Calculated properties

formula	symmetry	functional	result
rhombohedral NaSiB3	R-3m	r2SCAN+rVV10	formation energy ΔEcp relative to the most competing phases -59 meV per atom
orthorhombic NpNaO3	Pnma	r²SCAN	formation energy ΔEcp relative to the most competing phases 46 meV per atom
monoclinic ordered Cd0.125Zn0.875P2	C2	r2SCAN+rVV10	formation energy ΔEcp relative to the most competing phases 6 meV per atom
BaW24Al4B24As2	P-42m	r²SCAN	formation energy ΔEcp relative to the most competing phases 43 meV per atom; total DOS at the Fermi energy 0.28 per eV per atom
triclinic Al2Hg3Mg2Li2S9	P1	r2SCAN+rVV10	formation energy ΔEcp relative to the most competing phases 44 meV per atom
tetragonal ordered Mg0.25Hg0.5Cd0.25Ge0.5Si0.5P2	P-4	r²SCAN	formation energy ΔEcp relative to the most competing phases 20 meV per atom
monoclinic ordered InSb0.25As0.75	P2_1/m	r2SCAN+rVV10	formation energy ΔEcp relative to the most competing phases 79 meV per atom
orthorhombic In2MgSe2S2	Imma	r2SCAN+rVV10	formation energy ΔEcp relative to the most competing phases 33 meV per atom; cohesive energy per atom 3.62 eV atom⁻¹